First-principles data

When Y on Ga's site in zinc-blende GaP in F-43m (neutral) is calculated with r2SCAN, the Y–P distance to the 4 nearest P neighbors is 2.64 Å and the radial force constant k_r between Y and each of its 4 nearest P neighbours is 7.9 eV/Å².
We ran PBEsol on the symmetric [010] tilt grain boundary on the (301) plane in beta-tin (remark: not checked against measurements; the work of separation may be too high; may depend on the cell's size) and found that its work of separation is 1.03 J/m².
When P-substituted Si3Ge (P-4m2 host, 1.56% P occupancy of the Ge sites, 1.9×10²⁰ dopants per cm³) (ordered-alloy model without spin-orbit coupling, periodic arrangement of neutral dopant atoms, undoped bulk r2SCAN cell dimensions) is calculated with LAK on r2SCAN geometries (remark: not checked against measurements; the sampled k-points may miss some valleys), the E_F − E_C is 0.202 eV.
When HMe-amd adsorbed on Si-terminated CoSi2(111) (HMe-amd: N,N'-dimethylacetamidine) is calculated with r2SCAN+rVV10//rev-vdW-DF2 (remark: the same calculation in rev-vdW-DF2 missed its lab check on binding energies), the G_ads (harmonic), 10 Pa, 200 °C is -0.34 eV, the G_ads (harmonic), 10 Pa, 300 °C is -0.06 eV and the G_ads (harmonic), 10 Pa, 400 °C is 0.21 eV.
We ran scalar-relativistic MP2 on an isolated pair of neutral Ti and Hf atoms (lowest electronic state found, relative to the separate atoms) (remark: not checked against measurements; lacks spin-orbit coupling, which matters here) and found that its pair potential V(r) at r = 1.1 Å is 76.55 eV, its pair potential V(r) at r = 1.2 Å is 46.66 eV and its pair potential V(r) at r = 2 Å is -0.972 eV.
We ran LAK on r2SCAN geometries on an O atom (neighbours Zn at 1.95 Å (which has 4 O), In at 2.08 Å (5 O), In at 2.08 Å (5 O); 3.44 Å from the defect) at an O vacancy holding one H (charge 0; as H on metal; the missing O was bonded to 3 In and 1 Ga; nearest metals In at 1.9 Å, Zn at 2.1 Å, In at 2.3 Å, Ga at 3.0 Å and Ga at 3.5 Å) in a-InGaZnO4 at a low density of 5.53 g/cm³ (remark: not checked against measurements; a learned potential made the glass; this form is never the stable one in HSE06) and found that its ¹⁷O Fermi contact term is -51.5 MHz, its smallest-magnitude ¹⁷O A-tensor principal component is -41.5 MHz, its principal ¹⁷O HFCC (middle in magnitude) is -42.0 MHz and its ¹⁷O HFC tensor principal value of greatest magnitude is -71.1 MHz.
When a shorted capacitor of wurtzite AlN (0001) between C-ended TiC(111) electrodes (8 cation planes thick, rock-salt TiC strained to fit the film, abrupt single-domain model) is calculated with PBEsol on r2SCAN+rVV10 geometries (remark: the same calculation in r2SCAN+rVV10 missed its lab check; includes any change in the interface's bonding), the electron barrier with polarization pointing away from the electrode minus that with it pointing toward the electrode is -2.42 eV.
When gaseous SiCl3(NHMe) (name: trichloro(methylamino)silane) is calculated with ωB97X-D3(BJ), the min. Si-Cl distance (centre to ligand) is 2.029 Å, the maximum centre-to-ligand Si–Cl distance is 2.040 Å, the Si-N internuclear distance is 1.680 Å, the smallest angle subtended at silicon by two bonded chlorine atoms is 106 °, the largest ∠Cl–Si–Cl is 110 ° and the smallest chlorine–silicon–nitrogen angle is 108 °.
We ran r2SCAN-D4/SMD//B3LYP-D4 with no outer waters on the aqueous equilibrium [Ag(H2O)5]⁺ + C6H5N3 ⇌ [Ag(C6H5N3)(H2O)3]⁺ + 2 H2O (ligand, in any protonation state: benzotriazole) (remark: the same calculation in ωB97M-V/SMD missed its lab check; the method's mean absolute error on like measurements is 8.8 log units; a structure keeps a stray imaginary mode) and found that its log10 of the complex formation constant at 25 °C is 0.1.
We ran B2GP-PLYP-D3(BJ)//ωB97X-D3(BJ) on the dissociation of SF4Br into SF3Br and F in the gas phase (remark: not checked against measurements; a species has a lower, rearranged form; the neutral has a lower form) and found that its BDE at 0 K is 1.43 eV.
When the reaction C5H7O2* + H2 → Hacac + H* at a full inhibitor layer of acetylacetone (enol) (bound by Hacac → C5H7O2* + ½ H2; 3.3 per nm²) on bare Mo(110) surface (10 Pa gas pressure, 1.54 nm² cell) is calculated with transition-state theory on rev-vdW-DF2//r2SCAN+rVV10 (remark: r2SCAN+rVV10 missed its lab check on layers' densities and losses; the loss may only thin the layer), the log10 of the net rate per site in s⁻¹ at 150 °C, ignoring competing reactions is -6.5, the log10 of the net rate per site in s⁻¹ at 250 °C, ignoring competing reactions is -4.8, the log10 of the net rate per site in s⁻¹ at 350 °C, ignoring competing reactions is -3.6 and the log10 of the net rate per site in s⁻¹ at 450 °C, ignoring competing reactions is -2.8.
We ran r2SCAN on gallium arsenide in F-43m, No. 216 (under (001)[100] shear, all other stress components relaxed) and found that its lowest vibrational frequency of a small supercell strained 28% in shear (rigid translations removed, imaginary shown as negative) is 1.79 THz.
We ran harmonic transition-state theory on RPBE//rev-vdW-DF2 on the reaction Ir(EtCp)* → Ir* + (EtCp)* on Ir(211) (remark: the saddle has no imaginary mode on a rigid slab; the barrier may be too low, as DFT didn't follow the whole path; a much lower path may exist) and found that its log10 k_fwd (s⁻¹) at 200 °C is -1.0, its log10 k_fwd (s⁻¹) at 300 °C is 1.5, its log10 k_fwd (s⁻¹) at 400 °C is 3.3 and its log10 of the reverse rate constant in s⁻¹ at 300 °C, per site at unit coverages is 1.8.
When an N atom (in C6H17HfN2; bonded to 2 C and Hf, and to Hf of the surface) of the adsorbed product of the step O-Hf(NEtMe)3* → O-HfH(NEtMe)2* + MeN=CHMe (earlier: Hf(NEtMe)4 binds at O-H and loses NEtMe as HNEtMe) on hydroxylated (-111) face of monoclinic-phase HfO2 bearing 2.3 terminal and 2.3 bridging OH groups per square nanometer (0.76 nm⁻² coverage) is calculated with HSE06 ΔSCF on r2SCAN+rVV10 geometries (remark: not checked against measurements; the product may have lower forms), the N 1s core-level shift relative to N bonded to 2 C and one Hf in gas-phase Hf(NEtMe)4 is 0.25 eV.
When an O atom (bonded to 2 In and 2 Zn; 3.01 Å from the defect) at interstitial H (charge -1; as a hydroxyl; nearest metals In at 2.5 Å, Zn at 2.7 Å, In at 2.8 Å, In at 2.8 Å and In at 3.1 Å) in amorphous phase of In-Ga-Zn-O with 2:1:3 cation stoichiometry is calculated with r2SCAN (remark: such values missed their lab check; a learned potential made the glass; it may ionize in a larger cell; metals trap two of the electrons, and in HSE06 such forms are almost never as stable as charge +1; includes a lasting rearrangement of the glass), the C_Q (e²qQ/h) of ¹⁷O is 3.55 MHz and the η_Q is 0.33.
We ran r2SCAN on a near-interface V_As at the cation-terminated In0.5Ga0.5As(001)/Al2O3 interface (4.8 Å into the In0.5Ga0.5As from interface 2, the lower cation-terminated (001) face of In0.5Ga0.5As against Al2O3, at a site bonded to 2 Ga + 2 In, Fermi level at the VBM of In0.5Ga0.5As, against grey As) (remark: one site in one model; not checked against measurements) and found that its defect formation energy in charge state +3 is 3.22 eV, its defect formation energy in charge state +2 is 3.11 eV, its defect formation energy in charge state +1 is 2.44 eV, its defect formation energy in charge state 0 is 2.91 eV and its defect formation energy in charge state -1 is 3.21 eV.